DFT results

PBE+D3(BJ) run on BiSbSe2Te in #160, 2D form, 2 monolayers finished: hole effective mass mh* harmonically averaged over directions = 0.427 mₑ
r2SCAN meta-GGA run on Cs2PbGeCl6 in Fm-3m (remark: doubtful: it includes the strain energy of another functional's geometry) finished: mixing energy relative to CsGeCl3 and CsPbCl3 in the R3m structure = 12.83 meV atom⁻¹